{"formula": "ErCuGe", "sg": "P63mc", "case": "(10-10) surface, ending in CuGe over 2 Er", "xc": "DFT (r2SCAN)", "vacuum work function [eV]": 4.5}
{"formula": "TeOF2", "sg": "P21", "case": "(100) surface, ending in half a plane of F over Te", "xc": "DFT (r2SCAN)", "surface relaxation Δz of the outer F atoms (relative to the slab center, outward positive) [Å]": -0.20}
{"formula": "monoclinic ZrO2", "sg": "P21/c", "case": "La on Zr's site next to N on O's site", "xc": "hybrid DFT (HSE06)", "remark": "the host may rearrange around La_Zr–N_O(+6); La_Zr–N_O(+6) may not be converged; the host may rearrange around La_Zr(+2)", "binding energy Eb (Fermi level at the host's own trapped hole's level, energy cost of separating the pair) [eV]": 1.21}
{"formula": "3R-MoSeS", "sg": "R3m", "case": "Se_Mo center", "xc": "r²SCAN+rVV10 with HSE06 band edges", "(0/-) defect level above the top of the valence band [eV]": 0.59, "(0/-) defect level below the bottom of the conduction band [eV]": 0.79, "(-/2-) defect level above the top of the valence band [eV]": 1.11, "(-/2-) defect level below the bottom of the conduction band [eV]": 0.26}
{"formula": "ZrTi2O", "sg": "Cmmm", "case": "neutral V_Ti center, Ti-rich", "xc": "DFT (r2SCAN)", "formation energy E_f [eV]": 2.5}
{"formula": "SrZrO3", "sg": "Cmcm", "case": "(1 1 0) surface, outermost layer 2 O, subsurface O, from the bulk band edges", "xc": "DFT (r2SCAN)", "electron affinity [eV]": 2.2}
{"formula": "2H-MoTe2", "sg": "P63/mmc", "case": "Mo vacancy", "xc": "r²SCAN+rVV10 with HSE06 band edges", "no-phonon line energy for hole trapping by the defect in charge state -1 [eV]": 0.71, "Franck-Condon shift dFC for capture of a hole by a center of charge -1 [eV]": 0.09, "luminescence band maximum for radiative capture of a hole by the defect with charge -1 [eV]": 0.63, "300 K emission peak width (FWHM) for capture of a VBM hole by the -1 charge state [eV]": 0.16}
{"formula": "InP0.75V0.25O4", "sg": "Cmcm", "case": "random solid solution", "xc": "DFT (r2SCAN)", "mixing energy [meV atom⁻¹]": 5.5, "solid-solution interaction parameter W [eV per shared site]": 0.177, "crystallographic density Dx [g/cm3]": 4.76, "volume expansion relative to Vegard's rule [%]": -0.1}